{"formula": "(100)-oriented Ni2FeMn surface", "sg": "I-4m2, tetragonal", "case": "5.3-Å-thick slab", "xc": "PBEsol", "remark": "doubtful: it includes the strain energy of another functional's geometry", "surface energy [J/m²]": 2.8}
{"formula": "(0001)-oriented CrSi2-type TaGe2 surface", "case": "11.2-Å-thick slab", "xc": "PBE", "remark": "doubtful: it includes the strain energy of another functional's geometry", "surface energy [J/m²]": 1.7}
{"formula": "(001)-oriented rocksalt InN surface", "case": "9.3-Å-thick slab", "xc": "r²SCAN", "remark": "doubtful: it includes the strain energy of another functional's geometry", "surface energy [J/m²]": 1.0}
{"formula": "(001)-oriented ordered Ge0.5Si0.5O2 surface", "sg": "P21, monoclinic", "case": "14.1-Å-thick slab", "xc": "PBEsol", "surface energy [J/m²]": 1.6}
{"formula": "(10-10)-oriented hexagonal close-packed Zn surface", "case": "11.5-Å-thick slab", "expt.": "Zn (P63/mmc): mean surface energy 0.83 J/m² (at melting point)", "xc": "PET-OMAD-S (machine-learned potential)", "surface energy [J/m²]": 0.7}
{"formula": "Ga2InAsSb2", "sg": "I-4m2", "case": "(100) surface, 8.3 Å film", "xc": "PBEsol", "surface energy [J/m²]": 0.4}
{"formula": "PdAu", "sg": "R-3m", "case": "(11-20) surface, 5.6 Å film", "xc": "rSCAN", "remark": "doubtful: it includes the strain energy of another functional's geometry", "surface energy [J/m²]": 1.4}
{"formula": "(010)-oriented WCa2N2 surface", "sg": "C2/m, monoclinic", "case": "10.3-Å-thick slab", "xc": "PBE", "surface energy [J/m²]": 0.8}
{"formula": "SnPb2Ge3", "sg": "I-4m2", "case": "(100) surface, 6.7 Å film", "xc": "PBE", "surface energy [J/m²]": 0.5}
{"formula": "LuAl3", "sg": "P63/mmc", "case": "(0001) surface, 9.2 Å film", "xc": "LDA (VWN)", "remark": "doubtful: it includes the strain energy of another functional's geometry", "surface energy [J/m²]": 1.5}
{"formula": "(010)-oriented gamma-TeO2 surface", "case": "10.2-Å-thick slab", "xc": "r²SCAN", "remark": "doubtful: it includes the strain energy of another functional's geometry", "surface energy [J/m²]": 0.4}
{"formula": "(010)-oriented SnSi2CGe2 surface", "sg": "Imm2, orthorhombic", "case": "3.8-Å-thick slab", "xc": "LDA", "surface energy [J/m²]": 0.9}
{"formula": "(101)-oriented AuNa2 surface", "sg": "I4/mcm, tetragonal", "case": "4.4-Å-thick slab", "xc": "SevenNet-l3i5 (machine-learned potential)", "surface energy [J/m²]": 0.2}
{"formula": "AlGa2N3", "sg": "P-3m1", "case": "(10-10) surface, 5.2 Å film", "xc": "PET-OMAD-S (machine-learned potential)", "surface energy [J/m²]": 2.9}
{"formula": "(10-11)-oriented GeSb2Te4 surface", "sg": "R-3m, rhombohedral", "case": "11.0-Å-thick slab", "xc": "PBEsol", "surface energy [J/m²]": 0.3}
{"formula": "(010)-oriented GeSi2N4 surface", "sg": "P21/m, monoclinic", "case": "4.5-Å-thick slab", "xc": "LDA", "remark": "doubtful: it includes the strain energy of another functional's geometry", "surface energy [J/m²]": 2.9}
{"formula": "(11-20)-oriented Si2CGe surface", "sg": "P63mc, hexagonal", "case": "8.6-Å-thick slab", "xc": "PBE", "remark": "doubtful: it includes the strain energy of another functional's geometry", "surface energy [J/m²]": 0.2}
{"formula": "(110)-oriented HfMgN2 surface", "sg": "I-42d, tetragonal", "case": "5.1-Å-thick slab", "xc": "optB88-vdW", "remark": "doubtful: it includes the strain energy of another functional's geometry", "surface energy [J/m²]": 2.0}
{"formula": "(11-20)-oriented O3-MoLiO2 surface", "case": "6.9-Å-thick slab", "xc": "revPBE", "remark": "doubtful: it includes the strain energy of another functional's geometry", "surface energy [J/m²]": 1.4}
{"formula": "(100)-oriented MnP-type PtSi surface", "case": "11.1-Å-thick slab", "xc": "PET-OMAD-S (machine-learned potential)", "surface energy [J/m²]": 1.6}
{"formula": "(111)-oriented 3C-Ag surface", "case": "12.0-Å-thick slab", "expt.": "Ag (Fm-3m): mean surface energy 1.14 J/m² (crystal-vapour)", "xc": "r2SCAN+D3(BJ)", "remark": "doubtful: it includes the strain energy of another functional's geometry", "surface energy [J/m²]": 1.3}
{"formula": "(11-20)-oriented NiCoGe2Si2 surface", "sg": "R-3m, rhombohedral", "case": "5.8-Å-thick slab", "xc": "PET-OMat-S (machine-learned potential)", "surface energy [J/m²]": 1.2}
{"formula": "Co", "sg": "Fm-3m", "case": "(311) surface, 10.4 Å film", "expt.": "Co (Fm-3m): mean surface energy 1.95 J/m² (solid-vapour, near melting point)", "xc": "PBEsol", "surface energy [J/m²]": 3.0}
{"formula": "(100)-oriented rutile TiO2 surface", "sg": "P42/mnm, tetragonal", "case": "4.6-Å-thick slab", "expt.": "TiO2 (rutile, P42/mnm): mean surface energy 2.2 J/m² (calorimetry)", "xc": "RPBE", "remark": "doubtful: it includes the strain energy of another functional's geometry", "surface energy [J/m²]": 0.3}